Simulation summary

When reacted HF (split into F (on Hf) and H (on O)) on hydroxylated m-HfO₂(1̄11) surface with terminal OH, bridging OH and H₂O coverages of 2.3, 2.3 and 2.3 nm⁻² (adsorbate coverage of 0.76 per nm²) is calculated with r2SCAN on r2SCAN+rVV10 geometries (remark: other products may be lower), the shift of the vacuum level by the adsorbate (relative to the adsorbate-free surface) is -0.05 eV.